Relaxed structures from a DFT study of Si on C's site at the Si core of the basal 90° Shockley partial in SiC (P63mc)

They can include metastable forms and reference structures, such as a clean host or a free molecule. Learned potentials proposed many of the starting structures, and made any amorphous part.

The defect in the dipole's cell (C447Si449), relaxed in r2SCAN:
896
Lattice="19.5527 -20.1928 -1.5565 17.7566 20.1928 1.5522 0 0 12.3107" pbc="T T T"
Si 8.976 -2.384 -0.185
C 8.891 -5.498 -0.064
C 17.572 -17.968 -0.017
Si 19.365 -17.344 -0.01
C 19.45 -15.451 -0.011
Si 15.936 -14.796 -0.011
Si 21.24 -14.826 -0.012
C 15.968 -12.905 -0.011
C 21.281 -12.924 -0.013
Si 14.205 -12.272 -0.014
Si 19.51 -12.29 -0.012
Si 24.852 -12.316 -0.02
C 14.205 -10.399 -0.014
C 19.521 -10.397 -0.011
C 24.865 -10.405 -0.014
Si 12.431 -9.785 -0.017
Si 17.743 -9.766 -0.012
Si 23.084 -9.761 -0.012
Si 28.435 -9.775 -0.016
C 12.414 -7.911 -0.021
C 17.723 -7.873 -0.01
C 23.077 -7.851 -0.008
C 28.447 -7.849 -0.01
Si 8.885 -7.346 -0.038
Si 14.174 -7.28 -0.013
Si 19.493 -7.241 -0.008
Si 24.86 -7.21 -0.008
Si 30.244 -7.236 -0.01
C 14.133 -5.403 -0.008
C 19.44 -5.351 -0.005
C 24.834 -5.301 -0.002
C 30.28 -5.333 -0.007
Si 10.647 -4.883 -0.019
Si 5.41 -4.809 -0.022
Si 15.878 -4.747 -0.004
Si 21.206 -4.707 -0.005
Si 32.094 -4.711 -0.007
Si 26.625 -4.649 0.033
C 10.655 -3.053 -0.008
C 5.492 -2.923 -0.019
C 15.777 -2.856 0.005
C 21.088 -2.812 -0.003
C 32.183 -2.805 -0.007
Si 13.992 -2.253 0.006
Si 3.791 -2.237 0.011
Si 19.268 -2.197 0.001
Si 30.399 -2.154 -0.017
Si 24.677 -2.116 0.006
C 13.786 -0.366 0.03
C 19.046 -0.313 0.009
C 36.004 -0.307 -0.006
C 26.595 -2.716 0.074
C 4.055 -0.345 0.072
Si 5.932 0.243 0.123
Si 11.992 0.228 0.073
Si 27.212 0.624 0.64
Si 9.407 0.204 1.202
C 8.073 -3.024 1.362
C 8.967 2.094 1.413
C 20.229 -17.981 1.533
C 22.117 -15.468 1.529
C 16.806 -15.432 1.526
Si 23.917 -14.854 1.522
Si 18.583 -14.808 1.527
C 13.325 -12.877 1.526
C 18.623 -12.913 1.527
C 23.952 -12.943 1.521
Si 16.857 -12.28 1.526
Si 22.177 -12.298 1.526
C 11.55 -10.401 1.523
C 16.861 -10.397 1.526
C 22.191 -10.398 1.527
C 27.54 -10.418 1.522
Si 9.774 -9.796 1.518
Si 15.086 -9.773 1.525
Si 20.409 -9.763 1.528
Si 25.761 -9.763 1.525
C 9.767 -7.933 1.508
C 15.066 -7.89 1.525
C 20.394 -7.863 1.531
C 25.765 -7.842 1.53
Si 11.532 -7.319 1.524
Si 16.827 -7.255 1.529
Si 22.171 -7.227 1.531
Si 27.554 -7.204 1.534
C 6.258 -5.45 1.515
C 11.512 -5.459 1.529
C 16.777 -5.37 1.534
C 22.125 -5.33 1.534
C 27.566 -5.288 1.545
Si 8.031 -4.872 1.456
Si 13.245 -4.785 1.53
Si 18.531 -4.725 1.535
Si 23.9 -4.676 1.533
Si 29.393 -4.676 1.533
C 2.89 -2.87 1.541
C 13.17 -2.895 1.544
C 18.416 -2.832 1.541
C 23.792 -2.777 1.531
C 29.467 -2.776 1.536
Si 6.374 -2.356 1.526
Si 11.398 -2.31 1.527
Si 16.614 -2.216 1.546
Si 21.948 -2.173 1.536
Si 33.128 -2.183 1.534
C 21.694 -0.29 1.538
C 33.365 -0.288 1.511
Si 19.893 0.329 1.545
Si 35.163 0.333 1.528
Si 25.06 0.552 1.46
C 19.724 2.222 1.544
Si 5.179 2.795 1.544
Si 10.753 2.754 1.516
Si 16.154 2.82 1.548
Si 21.466 2.87 1.542
Si 31.855 2.893 1.546
C 5.246 4.694 1.536
C 10.687 4.656 1.531
C 16.068 4.71 1.544
C 21.394 4.755 1.543
C 31.918 4.78 1.542
Si 7.055 5.303 1.509
Si 12.47 5.311 1.54
Si 17.837 5.355 1.543
Si 23.141 5.418 1.547
Si 28.421 5.474 1.545
C 7.076 7.223 1.527
C 12.445 7.22 1.541
C 17.798 7.25 1.542
C 23.116 7.295 1.542
C 28.424 7.335 1.539
Si 10.655 7.845 1.538
Si 16.013 7.867 1.543
Si 21.339 7.894 1.542
Si 26.648 7.929 1.54
C 10.66 9.761 1.542
C 16.008 9.761 1.543
C 21.328 9.771 1.541
C 26.644 9.788 1.533
Si 14.231 10.395 1.543
Si 19.557 10.398 1.542
Si 24.867 10.393 1.537
C 14.254 12.301 1.546
C 19.572 12.289 1.544
C 24.867 12.259 1.533
Si 16.042 12.926 1.546
Si 21.347 12.903 1.541
C 16.099 14.82 1.549
C 21.39 14.784 1.542
Si 17.894 15.449 1.549
Si 27.677 -2.098 1.603
C 11.156 -0.421 1.594
C 1.344 -0.318 1.551
C 16.393 -0.331 1.566
Si 3.151 0.302 1.568
Si 14.572 0.284 1.587
Si 29.956 0.384 1.561
C 3.35 2.193 1.551
C 14.383 2.176 1.552
C 30.083 2.286 1.558
C 24.896 2.411 1.555
Si 26.639 3.045 1.608
C 26.652 4.886 1.574
C 18.006 17.345 1.556
Si 16.257 17.99 1.553
C 6.745 -0.521 1.759
C 28.219 -0.257 1.856
C 8.277 -0.526 2.473
Si 8.81 -2.355 2.906
Si 8.884 -7.333 3.043
C 8.88 -5.474 3.019
Si 10.62 -4.827 3.049
Si 24.682 -2.116 3.049
C 24.375 -0.232 3.027
Si 7.94 2.716 2.972
C 7.952 4.638 3.026
C 17.577 -17.965 3.067
Si 19.366 -17.341 3.07
C 19.451 -15.449 3.067
Si 15.951 -14.778 3.066
Si 21.239 -14.824 3.066
C 15.978 -12.894 3.066
C 21.281 -12.922 3.065
Si 14.21 -12.271 3.065
Si 19.51 -12.288 3.066
Si 24.854 -12.317 3.058
C 14.208 -10.399 3.064
C 19.521 -10.396 3.067
C 24.867 -10.405 3.064
Si 12.434 -9.787 3.061
Si 17.743 -9.766 3.067
Si 23.085 -9.76 3.066
Si 28.435 -9.771 3.064
C 12.42 -7.92 3.058
C 17.722 -7.873 3.068
C 23.079 -7.849 3.069
C 28.447 -7.844 3.073
Si 14.176 -7.28 3.063
Si 19.492 -7.241 3.07
Si 24.861 -7.205 3.068
Si 30.24 -7.218 3.076
C 14.137 -5.404 3.065
C 19.44 -5.351 3.074
C 24.836 -5.294 3.07
C 30.27 -5.3 3.085
Si 5.41 -4.814 3.064
Si 15.878 -4.745 3.073
Si 21.206 -4.706 3.074
Si 32.095 -4.705 3.076
Si 26.626 -4.63 3.068
C 5.497 -2.937 3.073
C 10.577 -2.934 3.057
C 15.774 -2.853 3.082
C 21.09 -2.812 3.077
C 32.192 -2.808 3.082
C 26.574 -2.698 3.06
Si 3.785 -2.246 3.081
Si 13.983 -2.247 3.088
Si 19.271 -2.198 3.08
Si 30.423 -2.113 3.078
C 13.7 -0.366 3.143
C 3.97 -0.349 3.111
C 19.056 -0.314 3.084
C 36.007 -0.304 3.077
C 30.838 -0.247 3.052
Si 5.764 0.24 3.147
Si 0.505 0.32 3.094
Si 17.252 0.311 3.092
Si 22.542 0.363 3.064
Si 32.578 0.359 3.068
C 6.066 2.13 3.068
C 11.662 2.118 3.087
C 17.071 2.204 3.085
C 22.345 2.253 3.086
C 32.715 2.255 3.076
C 27.528 2.389 3.133
Si 2.484 2.829 3.093
Si 13.454 2.78 3.091
Si 18.825 2.843 3.082
Si 24.055 2.947 3.103
Si 34.487 2.871 3.077
Si 29.28 3.008 3.089
C 13.377 4.678 3.082
C 18.74 4.731 3.081
C 24.021 4.819 3.097
C 29.298 4.861 3.077
Si 9.758 5.274 3.065
Si 15.157 5.332 3.083
Si 20.497 5.377 3.081
Si 31.07 5.442 3.08
Si 25.768 5.481 3.098
C 9.758 7.201 3.075
C 15.123 7.235 3.082
C 20.461 7.266 3.08
C 25.762 7.34 3.083
Si 7.977 7.855 3.07
Si 13.335 7.853 3.082
Si 18.682 7.879 3.081
Si 23.987 7.921 3.081
Si 29.31 7.93 3.078
C 13.335 9.758 3.083
C 18.672 9.766 3.081
C 23.98 9.784 3.077
Si 11.557 10.405 3.084
Si 16.899 10.397 3.082
Si 22.208 10.399 3.079
C 11.576 12.323 3.09
C 16.921 12.295 3.084
C 22.216 12.278 3.079
Si 13.372 12.939 3.086
Si 18.701 12.919 3.083
Si 23.99 12.875 3.072
C 13.421 14.839 3.09
C 18.756 14.808 3.086
Si 20.54 15.429 3.084
Si 15.229 15.461 3.09
C 15.337 17.36 3.093
Si 18.913 17.979 3.095
Si 11.822 0.219 3.189
Si 27.907 0.578 3.482
Si 8.339 0.213 4.294
C 8.059 -3.003 4.496
Si 29.993 0.548 4.516
C 8.795 2.08 4.503
C 20.225 -17.979 4.611
Si 22.033 -17.361 4.613
C 22.115 -15.466 4.605
C 16.804 -15.434 4.606
Si 23.916 -14.852 4.598
Si 18.582 -14.81 4.607
C 13.325 -12.879 4.604
C 18.622 -12.914 4.606
C 23.951 -12.942 4.597
Si 16.857 -12.28 4.606
Si 22.177 -12.298 4.603
C 11.551 -10.4 4.6
C 16.86 -10.396 4.607
C 22.191 -10.397 4.605
C 27.539 -10.419 4.598
Si 9.774 -9.797 4.595
Si 15.086 -9.772 4.604
Si 20.41 -9.762 4.606
Si 25.762 -9.76 4.603
C 9.768 -7.936 4.582
C 15.065 -7.888 4.604
C 20.396 -7.861 4.608
C 25.764 -7.836 4.607
Si 11.531 -7.317 4.588
Si 16.827 -7.255 4.607
Si 22.173 -7.224 4.609
Si 27.549 -7.189 4.609
C 6.258 -5.457 4.597
C 11.51 -5.454 4.582
C 16.776 -5.37 4.611
C 22.131 -5.325 4.612
C 27.542 -5.254 4.616
Si 8.022 -4.863 4.556
Si 13.251 -4.796 4.604
Si 18.531 -4.726 4.613
Si 23.909 -4.669 4.61
Si 29.346 -4.611 4.608
C 2.893 -2.864 4.622
C 13.184 -2.916 4.615
C 18.417 -2.833 4.618
C 23.817 -2.764 4.608
C 29.346 -2.63 4.606
Si 11.418 -2.363 4.627
Si 6.377 -2.297 4.609
Si 16.616 -2.217 4.621
Si 21.96 -2.17 4.614
Si 33.14 -2.179 4.612
Si 27.383 -2.07 4.644
C 1.356 -0.317 4.646
C 16.408 -0.331 4.628
C 21.711 -0.288 4.607
C 33.385 -0.287 4.614
Si 14.598 0.286 4.643
Si 19.901 0.329 4.617
Si 35.17 0.335 4.621
Si 25.103 0.399 4.616
C 3.363 2.188 4.636
C 14.399 2.178 4.625
C 19.718 2.221 4.622
C 24.953 2.302 4.625
C 30.155 2.405 4.614
Si 10.683 2.681 4.6
Si 5.199 2.78 4.629
Si 16.162 2.823 4.623
Si 21.458 2.868 4.623
Si 31.902 2.943 4.616
Si 26.657 3.018 4.636
C 10.654 4.615 4.611
C 5.253 4.684 4.616
C 16.072 4.712 4.621
C 21.388 4.755 4.621
C 31.944 4.816 4.616
C 26.651 4.872 4.627
Si 7.061 5.29 4.588
Si 12.452 5.291 4.617
Si 17.84 5.356 4.621
Si 23.131 5.431 4.622
Si 28.422 5.468 4.622
C 7.079 7.216 4.604
C 12.436 7.209 4.618
C 17.8 7.251 4.62
C 23.109 7.305 4.619
C 28.423 7.334 4.618
Si 10.653 7.846 4.615
Si 16.015 7.867 4.62
Si 21.335 7.898 4.619
Si 26.648 7.938 4.617
C 10.659 9.761 4.619
C 16.009 9.762 4.621
C 21.325 9.774 4.618
C 26.644 9.793 4.611
Si 14.232 10.397 4.621
Si 19.556 10.399 4.62
Si 24.867 10.398 4.614
C 14.256 12.303 4.624
C 19.571 12.289 4.622
C 24.868 12.265 4.61
Si 16.044 12.926 4.624
Si 21.346 12.903 4.619
C 16.101 14.82 4.626
C 21.389 14.783 4.621
Si 17.896 15.45 4.627
C 18.009 17.348 4.634
Si 16.26 17.992 4.632
C 6.593 -0.402 4.689
C 26.853 -0.247 4.703
Si 3.177 0.298 4.67
C 11.026 -0.534 4.837
C 9.484 -0.554 5.513
Si 8.976 -2.384 5.971
C 17.567 -17.968 6.149
C 19.449 -15.452 6.147
Si 15.935 -14.796 6.143
Si 21.239 -14.827 6.145
C 15.969 -12.905 6.143
C 21.281 -12.924 6.143
Si 14.206 -12.271 6.143
Si 19.51 -12.29 6.145
Si 24.852 -12.315 6.136
C 14.205 -10.398 6.142
C 19.521 -10.397 6.145
C 24.865 -10.404 6.141
Si 12.431 -9.784 6.14
Si 17.743 -9.766 6.145
Si 23.084 -9.759 6.144
Si 28.435 -9.772 6.137
C 12.414 -7.911 6.135
C 17.723 -7.873 6.146
C 23.078 -7.849 6.147
C 28.447 -7.845 6.141
Si 8.884 -7.346 6.119
Si 14.174 -7.28 6.143
Si 19.493 -7.241 6.148
Si 24.861 -7.204 6.147
Si 30.239 -7.218 6.136
C 8.891 -5.498 6.092
C 14.134 -5.403 6.147
C 30.268 -5.298 6.132
Si 10.647 -4.884 6.136
Si 5.41 -4.809 6.134
Si 32.089 -4.699 6.142
C 10.655 -3.053 6.147
C 5.492 -2.923 6.137
C 32.175 -2.795 6.138
Si 30.394 -2.108 6.127
C 30.71 -0.221 6.09
Si 32.52 0.366 6.128
C 11.689 2.119 6.143
Si 7.952 2.72 6.091
Si 24.058 2.947 6.147
Si 29.277 2.981 6.148
C 7.956 4.641 6.126
C 24.021 4.821 6.148
Si 9.758 5.277 6.145
Si 7.977 7.855 6.146
Si 19.362 -17.345 6.151
C 19.441 -5.351 6.151
C 24.834 -5.293 6.153
Si 15.879 -4.747 6.151
Si 21.207 -4.706 6.151
Si 26.624 -4.631 6.172
C 15.778 -2.857 6.16
C 21.093 -2.811 6.153
C 26.569 -2.701 6.213
Si 13.992 -2.253 6.161
Si 3.791 -2.237 6.167
Si 19.272 -2.198 6.157
Si 24.654 -2.114 6.179
C 13.787 -0.367 6.185
C 4.054 -0.345 6.228
C 19.057 -0.313 6.161
C 24.29 -0.256 6.166
C 36.002 -0.305 6.163
Si 11.993 0.228 6.228
Si 0.494 0.322 6.175
Si 17.244 0.31 6.171
Si 22.522 0.352 6.164
C 6.097 2.139 6.184
C 17.068 2.203 6.166
C 22.345 2.249 6.156
C 32.706 2.256 6.154
C 27.522 2.43 6.159
Si 13.466 2.792 6.155
Si 18.824 2.841 6.163
Si 34.482 2.868 6.159
C 13.382 4.684 6.157
C 18.739 4.73 6.161
C 29.297 4.848 6.159
Si 15.16 5.335 6.158
Si 20.497 5.376 6.16
Si 31.067 5.438 6.154
Si 25.766 5.486 6.153
C 9.758 7.203 6.152
C 15.124 7.237 6.158
C 20.461 7.266 6.159
C 25.761 7.343 6.153
Si 13.335 7.853 6.156
Si 18.682 7.879 6.159
Si 23.986 7.923 6.155
Si 29.312 7.932 6.155
C 13.336 9.758 6.158
C 18.672 9.766 6.159
C 23.98 9.786 6.153
Si 11.558 10.404 6.158
Si 16.899 10.397 6.16
Si 22.208 10.399 6.157
C 11.58 12.322 6.162
C 16.921 12.295 6.162
C 22.216 12.277 6.157
Si 13.374 12.94 6.163
Si 18.701 12.919 6.162
Si 23.991 12.873 6.151
C 13.424 14.839 6.167
C 18.756 14.809 6.165
Si 20.541 15.432 6.163
Si 15.231 15.461 6.166
C 15.343 17.358 6.17
Si 18.915 17.98 6.177
Si 5.931 0.243 6.279
Si 27.225 0.601 6.299
Si 9.407 0.204 7.358
C 8.073 -3.025 7.518
Si 8.031 -4.873 7.612
C 28.21 -0.25 7.589
Si 29.926 0.401 7.649
C 8.967 2.094 7.569
C 20.225 -17.983 7.691
Si 22.035 -17.365 7.693
C 22.115 -15.469 7.685
C 16.794 -15.439 7.683
Si 23.917 -14.855 7.678
Si 18.576 -14.813 7.684
C 13.323 -12.884 7.681
C 18.619 -12.916 7.683
C 23.951 -12.944 7.677
Si 16.853 -12.285 7.682
Si 22.176 -12.299 7.681
C 11.55 -10.403 7.68
C 16.859 -10.4 7.683
C 22.191 -10.398 7.683
C 27.54 -10.418 7.676
Si 9.774 -9.799 7.675
Si 15.085 -9.774 7.682
Si 20.409 -9.764 7.684
Si 25.761 -9.763 7.68
C 9.767 -7.935 7.664
C 15.066 -7.891 7.681
C 20.394 -7.863 7.686
C 25.765 -7.842 7.684
Si 11.532 -7.32 7.68
Si 16.827 -7.256 7.685
Si 22.17 -7.228 7.687
Si 27.554 -7.206 7.683
C 6.258 -5.451 7.67
C 11.512 -5.46 7.684
C 16.777 -5.37 7.689
C 22.124 -5.332 7.69
C 27.565 -5.29 7.686
Si 13.245 -4.785 7.686
Si 18.531 -4.725 7.69
Si 23.899 -4.678 7.693
Si 29.39 -4.675 7.685
C 2.89 -2.87 7.698
C 13.17 -2.895 7.699
C 18.417 -2.832 7.695
C 23.789 -2.784 7.702
C 29.461 -2.772 7.683
Si 6.374 -2.356 7.682
Si 11.398 -2.31 7.682
Si 16.614 -2.216 7.701
Si 21.949 -2.172 7.698
Si 33.118 -2.181 7.685
Si 27.667 -2.104 7.69
C 11.156 -0.421 7.749
C 1.343 -0.318 7.71
C 16.394 -0.331 7.718
C 21.692 -0.291 7.701
C 33.33 -0.285 7.687
Si 3.151 0.302 7.725
Si 14.572 0.284 7.741
Si 19.896 0.329 7.703
Si 35.145 0.333 7.697
Si 25.145 0.562 7.667
C 3.35 2.193 7.708
C 14.383 2.176 7.707
C 19.724 2.222 7.701
C 30.08 2.292 7.684
C 24.907 2.42 7.693
Si 5.179 2.795 7.701
Si 10.753 2.754 7.671
Si 16.154 2.82 7.704
Si 21.467 2.868 7.698
Si 31.851 2.894 7.689
Si 26.634 3.087 7.67
C 5.246 4.694 7.691
C 10.687 4.656 7.687
C 16.068 4.711 7.699
C 21.394 4.755 7.699
C 31.918 4.781 7.693
C 26.651 4.916 7.69
Si 7.054 5.303 7.664
Si 12.47 5.311 7.695
Si 17.837 5.355 7.699
Si 23.141 5.42 7.697
Si 28.426 5.479 7.693
C 7.076 7.224 7.682
C 12.444 7.22 7.696
C 17.798 7.25 7.698
C 23.116 7.297 7.695
C 28.427 7.339 7.694
Si 10.655 7.845 7.692
Si 16.013 7.867 7.698
Si 21.339 7.895 7.697
Si 26.649 7.93 7.696
C 10.659 9.761 7.695
C 16.009 9.761 7.699
C 21.327 9.772 7.696
C 26.644 9.789 7.689
Si 14.232 10.395 7.698
Si 19.557 10.399 7.698
Si 24.867 10.394 7.692
C 14.256 12.302 7.701
C 19.573 12.289 7.7
C 24.867 12.259 7.689
Si 16.043 12.926 7.702
Si 21.347 12.903 7.697
C 16.1 14.82 7.705
C 21.391 14.784 7.698
Si 17.895 15.449 7.705
C 18.007 17.346 7.712
Si 16.258 17.992 7.711
C 6.746 -0.521 7.915
C 8.278 -0.526 8.628
Si 27.192 0.654 8.819
Si 8.81 -2.355 9.061
Si 7.941 2.716 9.127
C 17.56 -17.97 9.221
Si 19.357 -17.345 9.225
C 19.445 -15.452 9.223
Si 15.933 -14.795 9.222
Si 21.236 -14.826 9.222
C 15.969 -12.907 9.222
C 21.279 -12.924 9.22
Si 14.205 -12.277 9.221
Si 19.508 -12.291 9.222
Si 24.854 -12.318 9.213
C 14.207 -10.403 9.22
C 19.52 -10.398 9.222
C 24.867 -10.407 9.218
Si 12.433 -9.789 9.217
Si 17.742 -9.768 9.222
Si 23.085 -9.762 9.222
Si 28.434 -9.774 9.218
C 12.421 -7.922 9.213
C 17.722 -7.875 9.224
C 23.078 -7.852 9.224
C 28.446 -7.849 9.224
Si 8.884 -7.334 9.199
Si 14.176 -7.281 9.218
Si 19.492 -7.242 9.225
Si 24.86 -7.211 9.224
Si 30.244 -7.236 9.221
C 8.88 -5.475 9.174
C 14.136 -5.404 9.22
C 19.439 -5.352 9.229
C 24.835 -5.303 9.227
C 30.279 -5.332 9.223
Si 5.41 -4.815 9.22
Si 10.62 -4.828 9.205
Si 15.878 -4.745 9.228
Si 21.205 -4.708 9.23
Si 26.626 -4.652 9.205
Si 32.094 -4.711 9.225
C 5.497 -2.938 9.228
C 10.577 -2.934 9.212
C 15.774 -2.853 9.236
C 21.087 -2.815 9.234
C 32.184 -2.808 9.228
C 26.596 -2.723 9.189
Si 3.786 -2.247 9.237
Si 13.983 -2.247 9.243
Si 19.269 -2.198 9.236
Si 24.68 -2.113 9.221
Si 30.405 -2.149 9.23
C 19.048 -0.314 9.237
C 30.684 -0.25 9.225
C 35.996 -0.306 9.237
C 24.327 -0.242 9.214
Si 17.249 0.311 9.246
Si 22.53 0.356 9.237
Si 32.496 0.355 9.233
C 6.067 2.13 9.223
C 11.662 2.118 9.242
C 17.071 2.204 9.24
C 32.676 2.246 9.236
C 22.351 2.251 9.24
C 27.497 2.452 9.181
Si 13.454 2.78 9.246
Si 18.825 2.844 9.238
Si 34.464 2.863 9.236
Si 24.06 2.958 9.239
Si 29.251 2.98 9.209
C 7.953 4.638 9.181
C 13.377 4.678 9.237
C 18.74 4.731 9.237
C 24.024 4.825 9.246
C 29.294 4.843 9.228
Si 9.758 5.274 9.22
Si 15.157 5.332 9.238
Si 20.499 5.377 9.236
Si 31.06 5.432 9.231
Si 25.778 5.466 9.247
C 9.758 7.201 9.23
C 15.123 7.235 9.237
C 20.462 7.267 9.236
C 25.767 7.329 9.24
Si 7.977 7.855 9.224
Si 13.334 7.853 9.237
Si 18.683 7.879 9.236
Si 23.991 7.916 9.236
Si 29.311 7.927 9.234
C 13.335 9.758 9.237
C 18.672 9.766 9.237
C 23.982 9.781 9.232
Si 11.557 10.405 9.233
Si 16.899 10.397 9.238
Si 22.21 10.397 9.234
C 11.576 12.324 9.233
C 16.921 12.295 9.24
C 22.217 12.276 9.234
Si 13.371 12.941 9.237
Si 18.701 12.919 9.239
Si 23.991 12.874 9.228
C 13.419 14.842 9.238
C 18.756 14.808 9.242
Si 20.54 15.429 9.24
Si 15.226 15.463 9.242
C 15.33 17.363 9.245
C 13.701 -0.366 9.298
C 3.972 -0.35 9.267
Si 5.766 0.24 9.303
Si 11.822 0.219 9.344
Si 0.5 0.319 9.252
Si 18.912 17.979 9.252
Si 8.34 0.213 10.449
Si 9.775 -9.8 10.75
C 9.768 -7.938 10.737
Si 11.531 -7.318 10.743
C 11.51 -5.454 10.737
Si 8.022 -4.864 10.711
C 8.059 -3.004 10.651
Si 29.86 0.492 10.736
C 8.795 2.08 10.659
Si 7.062 5.289 10.743
C 20.224 -17.981 10.762
Si 22.033 -17.361 10.766
C 22.115 -15.467 10.759
C 16.794 -15.44 10.76
Si 23.916 -14.853 10.752
Si 18.576 -14.813 10.761
C 13.321 -12.888 10.76
C 18.619 -12.916 10.761
C 23.951 -12.943 10.752
Si 16.853 -12.285 10.76
Si 22.176 -12.299 10.758
C 11.551 -10.405 10.755
C 16.859 -10.4 10.761
C 22.191 -10.399 10.76
C 27.54 -10.421 10.754
Si 15.085 -9.773 10.759
Si 20.41 -9.763 10.761
Si 25.761 -9.764 10.758
C 15.065 -7.89 10.759
C 20.395 -7.862 10.763
C 25.763 -7.843 10.763
Si 16.827 -7.255 10.762
Si 22.173 -7.226 10.764
Si 27.548 -7.2 10.764
C 6.258 -5.457 10.752
C 16.775 -5.37 10.766
C 22.131 -5.328 10.767
C 27.548 -5.267 10.772
Si 13.251 -4.796 10.76
Si 18.53 -4.726 10.768
Si 23.911 -4.676 10.767
Si 29.388 -4.69 10.764
C 2.892 -2.864 10.777
C 13.185 -2.916 10.77
C 18.415 -2.833 10.774
C 23.818 -2.773 10.769
C 29.431 -2.78 10.763
Si 11.418 -2.363 10.783
Si 6.378 -2.297 10.764
Si 27.54 -2.318 10.782
Si 16.615 -2.216 10.776
Si 21.954 -2.171 10.769
Si 33.127 -2.187 10.766
C 6.594 -0.402 10.844
C 1.358 -0.318 10.798
C 16.406 -0.331 10.784
C 21.675 -0.292 10.765
C 33.339 -0.291 10.765
Si 3.178 0.297 10.823
Si 14.597 0.286 10.798
Si 19.884 0.328 10.775
Si 35.145 0.331 10.773
Si 25.091 0.461 10.768
C 3.364 2.187 10.791
C 14.398 2.179 10.78
C 19.719 2.222 10.777
C 24.94 2.333 10.775
C 30.055 2.341 10.772
Si 10.683 2.681 10.755
Si 5.2 2.78 10.784
Si 16.162 2.823 10.779
Si 21.461 2.87 10.774
Si 31.84 2.908 10.771
Si 26.667 2.97 10.795
C 10.654 4.615 10.766
C 5.253 4.684 10.771
C 16.072 4.712 10.776
C 21.392 4.757 10.776
C 26.664 4.837 10.785
C 31.915 4.787 10.773
Si 12.452 5.29 10.772
Si 17.84 5.356 10.776
Si 23.136 5.43 10.776
Si 28.425 5.451 10.776
C 7.079 7.216 10.759
C 12.437 7.209 10.773
C 17.8 7.251 10.775
C 23.112 7.302 10.775
C 28.425 7.321 10.773
Si 10.653 7.846 10.769
Si 16.014 7.867 10.775
Si 21.337 7.897 10.775
Si 26.651 7.926 10.775
C 10.66 9.761 10.772
C 16.009 9.762 10.776
C 21.326 9.773 10.774
C 26.645 9.784 10.767
Si 14.232 10.397 10.775
Si 19.556 10.399 10.775
Si 24.869 10.393 10.769
C 14.254 12.304 10.777
C 19.572 12.288 10.777
C 24.868 12.262 10.765
Si 16.042 12.927 10.778
Si 21.347 12.901 10.775
C 16.098 14.822 10.78
C 21.39 14.782 10.777
Si 17.894 15.45 10.782
C 18.005 17.348 10.789
Si 16.253 17.991 10.787
Si 27.489 -0.137 10.904
C 11.027 -0.534 10.993
C 9.485 -0.554 11.669
Si 7.952 2.72 12.246
C 30.653 -0.251 12.272
C 24.275 -0.246 12.285
Si 0.495 0.32 12.323
Si 17.238 0.31 12.328
Si 22.499 0.355 12.295
Si 32.494 0.356 12.293
C 6.097 2.139 12.339
C 11.689 2.119 12.298
C 17.067 2.203 12.321
C 32.675 2.246 12.306
C 22.347 2.252 12.31
Si 13.466 2.792 12.31
Si 18.824 2.842 12.317
Si 34.466 2.862 12.311
Si 24.057 2.958 12.311
Si 29.244 2.961 12.345
C 7.957 4.641 12.281
C 13.382 4.684 12.312
C 18.74 4.73 12.315
C 24.024 4.822 12.309
C 29.288 4.83 12.322
Si 9.759 5.277 12.3
Si 15.16 5.335 12.313
Si 20.498 5.377 12.315
Si 31.057 5.427 12.315
Si 25.781 5.455 12.322
C 9.759 7.203 12.307
C 15.125 7.236 12.313
C 20.462 7.266 12.314
C 25.768 7.321 12.313
Si 7.978 7.854 12.301
Si 13.336 7.852 12.311
Si 18.682 7.879 12.315
Si 23.992 7.913 12.313
Si 29.31 7.926 12.31
C 13.337 9.756 12.313
C 18.672 9.766 12.314
C 23.984 9.779 12.309
Si 11.559 10.4 12.313
Si 16.899 10.397 12.315
Si 22.21 10.396 12.312
C 11.58 12.314 12.317
C 16.92 12.296 12.317
C 22.218 12.275 12.312
Si 13.372 12.937 12.318
Si 18.7 12.919 12.316
Si 23.992 12.871 12.306
C 13.423 14.837 12.32
C 18.755 14.809 12.319
Si 20.54 15.432 12.318
Si 15.228 15.46 12.321
C 15.335 17.36 12.325
Si 18.914 17.979 12.331
C 27.488 2.414 12.409
